Simulation summary

Nb2Co2Pd [P4/mbm] by r2SCAN meta-GGA -> avg. Im ε_inter for λ from 800 to 2500 nm 44